{"formula": "ordered Ga₀.₃₇₅Al₀.₆₂₅Sb₀.₃₇₅As₀.₆₂₅", "sg": "Cm, no. 8", "xc": "r2SCAN meta-GGA", "average distance between Sb and its 4 nearest neighbours [Å]": 2.619, "average distance between As and its 4 nearest neighbours [Å]": 2.493}
{"formula": "GaAl3Sb3As", "sg": "Amm2", "xc": "r2SCAN meta-GGA", "average distance between Sb and its 4 nearest neighbours [Å]": 2.652}
{"formula": "ordered Ga₀.₄Al₀.₆As₀.₄Sb₀.₆", "sg": "Cm, no. 8", "xc": "DFT (PBE)", "average distance between Sb and its 4 nearest neighbours [Å]": 2.673}
{"formula": "GaAl3SbAs3", "sg": "Amm2", "xc": "r2SCAN meta-GGA", "average distance between Sb and its 4 nearest neighbours [Å]": 2.600}